DFT results

At the r²SCAN level, ScWFe in Imma shows a ΔEf of 0.05 eV/atom.
At the r2SCAN+rVV10 level, monoclinic Tl3Ca2US6 (thallium calcium uranium sulfide) in #12 shows an E above hull of 0.0 meV/atom, a cohesive energy of the solid of 4.50 eV/atom, a D_calc of 5.98 g/cm^3 and a formation energy with SOC of -1.470 eV/atom.
At the r2SCAN+rVV10 level, tetragonal CmTe2O5Br in #139 shows a magnitude of the Cm spin magnetic moment with spin-orbit coupling of 6.44 μB.
According to HSE, tetragonal Cd2SnGeAs4 in #82 has a calculated Eg^dir of 0.41 eV, a calculated band gap in the presence of spin-orbit coupling of 0.33 eV and a calculated direct band gap with SOC of 0.33 eV.